{"compound": "the reaction SiFI* → SiI* + F* on Co/Si-terminated CoSi(100)", "method": "rev-vdW-DF2", "remark": "not checked against measurements", "ΔE of reaction with adsorbates at infinite separation [eV]": 0.17}
{"compound": "organosilicate glass (SiCOH) with two methyl groups to three Si (modelled as Si27C18O45H54)", "system": "reaction Si-CH3 + NH3 → Si-NH2 + CH4 of one molecule with one Si-CH3 bond, at one 1.83 Å bond picked for a low transition state, with the attacked Si bonded to 3 O and 1 C, and the leaving C to 3 H and 1 Si at angles of 110°, 110° and 113° to the bond", "method": "rev-vdW-DF2 on r2SCAN+rVV10 geometries", "remark": "barely checked against measurements; the glass is a bond-switching model; probably about 0.2 eV too low, to judge by coupled cluster on molecules", "ΔE‡ (relative to the separated gas molecule and glass) [eV]": 1.77, "activation barrier ΔE‡ referenced to the molecule's most stable precursor state at the bond [eV]": 1.37}